## gaseous CdMe⁻, anion of: methylcadmium
ωB97M-V//ωB97X-D3(BJ) results
ground-state spin multiplicity (2S + 1): 1

## the gas-phase reaction CoCp(CO)(NCMe) → CoCp(NCMe) + CO, NCMe: acetonitrile
ωB97M(2)//PBE0-D3(BJ) results
remark: this method missed its lab check; far from the other functionals; a ground state's spin is unsure
DH_298 (bond dissociation enthalpy): 256.1 kJ mol⁻¹

## Al-terminated γ-TiAl(110) surface with adsorbed Al(CH3CH(CH2)CH3)I2
optB88-vdW//rev-vdW-DF2 results
remark: the same calculation in rev-vdW-DF2 missed its lab check; some starts fell apart, so it may be short-lived
energy of adsorption (negative = exothermic): -2.01 eV
formation energy referenced to solid Al and gas-phase CH4, HI and H2: -1.63 eV

## cleavage of the Si–F bond in the Si(SiH3)3–F cluster model of halogen-etched silicon by OH⁻ in aqueous solution, no further explicit waters, etchant at 1 mol/L, associative path
DLPNO-CCSD(T)/CBS//B3LYP-D4 plus ωB97M-V/SMD solvation results
remark: this method missed its lab check; with so few waters the separated reactants lie too high, so the etchant seems too reactive
Gibbs free energy barrier at 25 °C (largest rise from the reactants or any preceding minimum): 32.1 kJ mol⁻¹
log₁₀(k_TST/s⁻¹) per bond (25 °C, [etchant] = 1 M): 7.2